Task: estimate the r²SCAN+rVV10 result for wurtzite AlN with Be on 25% of the cation sites and Sn on 25% of the cation sites (stress-free, one quasi-random Al24Be12Sn12N48 cell).
Answer: piezoelectrically stiffened longitudinal sound velocity along the c axis 8.67 km/s

Task: estimate the LDA result for wurtzite Al0.75Sc0.25N with oxygen substituted on 6.25% of anion sites and a compensating cation-vacancy concentration of 2.08% of cation sites ((0001) thin film under -1% biaxial strain, one quasirandom Al35Sc12N45O3 supercell) (remark: not checked against measurements).
Answer: piezoelectrically stiffened longitudinal sound velocity along the c axis 9.31 km/s

Task: estimate the r2SCAN result for Si-doped wurtzite AlN with Si on 18.8% of cation sites and charge-compensating vacancies on 6.25% of cation sites (no applied stress, one SQS realization with cell contents Al36Si9N48).
Answer: piezoelectrically stiffened longitudinal sound velocity along the c axis 10.80 km/s

Q: What does LDA give for lutetium-doped wurtzite Ga0.75Sc0.25N (16.7% of cation sites) (no applied stress, one SQS realization with cell contents Ga28Sc12Lu8N48) (remark: not checked against measurements)?
A: The piezoelectrically stiffened longitudinal sound velocity along the c axis is 5.96 km/s.

Q: What does LDA give for wurtzite AlN co-doped with Ca (8.33% of cation sites) and Ti (8.33% of cation sites) ((0001) thin film under -3% biaxial strain, one quasirandom Al40Ca4Ti4N48 supercell) (remark: not checked against measurements)?
A: The piezoelectrically stiffened longitudinal sound velocity along the c axis is 10.36 km/s.

Task: estimate the HSE06 result for wurtzite GaN co-doped with Ca (8.33% of cation sites) and Zr (8.33% of cation sites) (no applied stress, one SQS realization with cell contents Ga40Ca4Zr4N48) (remark: not checked against measurements).
Answer: piezoelectrically stiffened longitudinal sound velocity along the c axis 7.36 km/s

Task: estimate the LDA result for indium-doped wurtzite GaN (8.33% of cation sites) ((0001) thin film under +2% biaxial strain, one quasirandom Ga44In4N48 supercell) (remark: not checked against measurements).
Answer: piezoelectrically stiffened longitudinal sound velocity along the c axis 7.60 km/s

Task: estimate the r2SCAN result for magnesium-doped wurtzite ZnO (33.3% of cation sites) ((0001) thin film under -3% biaxial strain, one quasirandom Zn32Mg16O48 supercell) (remark: not checked against measurements).
Answer: piezoelectrically stiffened longitudinal sound velocity along the c axis 7.53 km/s

Q: What does LDA give for wurtzite GaN co-doped with Mg (8.33% of cation sites) and Zr (8.33% of cation sites) ((0001) thin film under +2% biaxial strain, one quasirandom Ga40Mg4Zr4N48 supercell) (remark: not checked against measurements)?
A: The piezoelectrically stiffened longitudinal sound velocity along the c axis is 7.32 km/s.

Q: What does LDA give for wurtzite GaN co-doped with Li (2.08% of cation sites) and Si (4.17% of cation sites) (no applied stress, one SQS realization with cell contents Ga45Si2LiN48) (remark: not checked against measurements)?
A: The piezoelectrically stiffened longitudinal sound velocity along the c axis is 8.17 km/s.

Task: estimate the PBEsol result for wurtzite Al0.75Sc0.25N with Hf on 6.25% of the cation sites and compensating vacancies on 2.08% of the cation sites ((0001) film at +2% biaxial strain, one quasi-random Al32Sc12Hf3N48 cell) (remark: not checked against measurements).
Answer: piezoelectrically stiffened longitudinal sound velocity along the c axis 7.55 km/s

Q: What does r²SCAN+rVV10 give for w-ZnO with 4.17% S on the anion sublattice (relaxed lattice, Zn48O46S2 simulation cell) (remark: not checked against measurements)?
A: The piezoelectrically stiffened longitudinal sound velocity along the c axis is 6.48 km/s.

Q: What does HSE06 give for wurtzite AlN with Y on 50% of the cation sites (stress-free, one quasi-random Al24Y24N48 cell)?
A: The piezoelectrically stiffened longitudinal sound velocity along the c axis is 7.12 km/s.

Q: What does PBEsol give for wurtzite GaN co-doped with Mg (16.7% of cation sites) and Zr (16.7% of cation sites) ((0001) thin film under +2% biaxial strain, one quasirandom Ga32Mg8Zr8N48 supercell) (remark: not checked against measurements)?
A: The piezoelectrically stiffened longitudinal sound velocity along the c axis is 6.61 km/s.

Task: estimate the r²SCAN+rVV10 result for calcium-doped wurtzite ZnO (8.33% of cation sites) ((0001) thin film under -2% biaxial strain, one quasirandom Zn44Ca4O48 supercell) (remark: not checked against measurements).
Answer: piezoelectrically stiffened longitudinal sound velocity along the c axis 6.66 km/s

Task: estimate the r2SCAN result for wurtzite AlN co-doped with Ca (16.7% of cation sites) and Hf (16.7% of cation sites) ((0001) thin film under +2% biaxial strain, one quasirandom Al32Ca8Hf8N48 supercell) (remark: not checked against measurements).
Answer: piezoelectrically stiffened longitudinal sound velocity along the c axis 7.04 km/s

Q: What does PBEsol give for indium-doped wurtzite AlN (33.3% of cation sites) ((0001) thin film under -1% biaxial strain, one quasirandom Al32In16N48 supercell) (remark: not checked against measurements)?
A: The piezoelectrically stiffened longitudinal sound velocity along the c axis is 8.41 km/s.

Q: What does PBEsol give for wurtzite GaN co-doped with Li (12.5% of cation sites) and Zr (25% of cation sites) (no applied stress, one SQS realization with cell contents Ga30Zr12Li6N48) (remark: not checked against measurements)?
A: The piezoelectrically stiffened longitudinal sound velocity along the c axis is 6.11 km/s.

Task: estimate the PBEsol result for wurtzite GaN co-doped with Mg (8.33% of cation sites) and Hf (8.33% of cation sites) ((0001) thin film under -2% biaxial strain, one quasirandom Ga40Mg4Hf4N48 supercell) (remark: not checked against measurements).
Answer: piezoelectrically stiffened longitudinal sound velocity along the c axis 7.37 km/s

Q: What does r2SCAN give for Si,C-codoped wurtzite Al0.67Sc0.33N with 4.17% of the cation sites occupied by Si and 4.17% of the anion sites by C (no applied stress, one SQS realization with cell contents Al30Sc16Si2C2N46)?
A: The piezoelectrically stiffened longitudinal sound velocity along the c axis is 8.93 km/s.

Q: What does r2SCAN give for wurtzite AlN co-doped with Ga (8.33% of cation sites) and Lu (8.33% of cation sites) (no applied stress, one SQS realization with cell contents Al40Ga4Lu4N48)?
A: The piezoelectrically stiffened longitudinal sound velocity along the c axis is 9.18 km/s.

Q: What does r²SCAN+rVV10 give for wurtzite Ga0.75Sc0.25N with oxygen substituted on 6.25% of anion sites and a compensating cation-vacancy concentration of 2.08% of cation sites (no applied stress, one SQS realization with cell contents Ga35Sc12N45O3) (remark: not checked against measurements)?
A: The piezoelectrically stiffened longitudinal sound velocity along the c axis is 7.18 km/s.

Task: estimate the LDA result for wurtzite Zn0.67Mg0.33O with Al on 8.33% of the cation sites and compensating vacancies on 4.17% of the cation sites (stress-free, one quasi-random Zn26Mg16Al4O48 cell) (remark: not checked against measurements).
Answer: piezoelectrically stiffened longitudinal sound velocity along the c axis 6.52 km/s

Task: estimate the r²SCAN+rVV10 result for indium-doped wurtzite GaN (33.3% of cation sites) ((0001) thin film under -1% biaxial strain, one quasirandom Ga32In16N48 supercell) (remark: not checked against measurements).
Answer: piezoelectrically stiffened longitudinal sound velocity along the c axis 7.33 km/s